Computed values

DFT (r2SCAN) run on In2Ga5Sb7 (R3m, #160) finished: unit-cell parameter a = 4.423 Å, lattice constant c = 76.01 Å, density = 5.533 g/cm^3, average nearest-neighbour interatomic distance = 2.685 Å
hybrid DFT (HSE06) run on YB2 (P6/mmm, #191), constrained to the NpB2 lattice finished: theoretical VBM–CBM gap = 0.00 eV [experimental value: unstrained YB2 (P6/mmm): band gap = 0 eV (metallic, no gap)]
hybrid DFT (HSE06) run on Au2ZnGeS4 (Pmn21, #31) (remark: doubtful) finished: directionally averaged hole effective mass (harmonic mean) = 0.942 m₀
DFT-PBEsol run on Li2Y2SiS6 (Cc) finished: mean atomic volume = 21.3 A^3/atom
LDA (VWN) run on UPt2In (I4/mmm) finished: net spin moment = 0.00 μB per atom
vdW-DF-C09 run on NiAgF4 (Cmmm, #65) finished: E_form = -1.51 eV per atom
MACE-MPA-0 (machine-learned potential) run on PtGe3S4 (Pmmm) finished: mean atomic volume = 19.1 A^3/atom
r2SCAN+rVV10 run on MgMnCl4 (P2/m) (remark: doubtful) finished: electron effective mass m* = 2.00 m₀
DFT (r2SCAN) run on Pb3Zn2STe4 (R3m), at 3 GPa finished: mean atomic volume = 27.3 A^3/atom
hybrid DFT (HSE06) run on CaMgSi2P4 (I-4, #82) finished: electron effective mass m* = 0.37 m₀
GW (G₀W₀@r2SCAN) run on ScTiO3 (Pmn21, #31) finished: theoretical VBM–CBM gap = 0.57 eV
rVV10 run on FeNb2S6 (Cm, #8), +1.6% [010] uniaxial strain finished: theoretical VBM–CBM gap = 1.05 eV
DFT-PBEsol run on HgTe (F-43m) finished: isotropic aggregate V_P = 2.787 km s⁻¹, shear sound speed (polycrystalline) = 1.348 km s⁻¹, Debye temperature from elastic constants = 138.5 K [experimental value: longitudinal speed of sound = 2.76 km/s (298 K), Debye temperature = 142 K (sphalerite, 0 K)]
MACE-MPA-0 (machine-learned potential) run on FeCo3Ni3 (P63/m), -2.4% biaxial strain in the (0001) plane finished: strain energy E_s = 18.20 meV/atom, average of the two in-plane principal stresses (tension taken as positive) = -11.72 GPa
SevenNet-l3i5 (machine-learned potential) run on MgLu2HfO6 (R3, #146) finished: mean atomic volume = 12.6 A^3/atom
r2SCAN+SOC run on GdIn2 (P6/mmm, #191) finished: average DOS within approximately ±0.2 eV of the Fermi level = 0.468 states/eV per atom, largest on-site spin moment = 6.883 μB, largest orbital moment magnitude on any atom = 0.003 μB
DFT (r2SCAN) run on B20 CrGe, -0.75% [111] uniaxial strain (remark: doubtful) finished: mean atomic volume = 13.8 A^3/atom
HSE06+D3(BJ) run on C8H28F6N2O4V2 (P-1), at 0.5 GPa finished: net spin moment = 0.04 μB per atom
AM05 run on FeRu5Si4 (P4/mmm, #123) (remark: not the ground state) finished: spin polarisation near the Fermi level = -6.73 %, largest on-site spin moment = 2.901 μB
hybrid DFT (HSE06) run on Cs2InH5 (P4/mmm, #123), +1% [110] uniaxial strain finished: electron effective mass m* = 0.42 m₀
DFT (r2SCAN) run on K2MnGeF6 (R-3), -2% biaxial strain in the (0001) plane finished: largest on-site spin moment = 4.577 μB, strain energy E_s = 4.031 meV/atom, average of the two in-plane principal stresses (tension taken as positive) = -1.867 GPa
hybrid DFT (HSE06) run on Co3N (P6322), +1.6% biaxial strain in the (10-10) plane finished: net spin moment = 1.00 μB per atom
DFT (LDA) run on Ga3BN2P2 (P3m1), on the lattice of Al3BN2P2 finished: average DOS within approximately ±0.2 eV of the Fermi level = 0.051 states/eV per atom
MACE-MPA-0 (machine-learned potential) run on Pt2NiAgCo8 (P2/m, #10) finished: lowest ω_opt(Γ) (< 0 if imaginary) = 74.05 cm^-1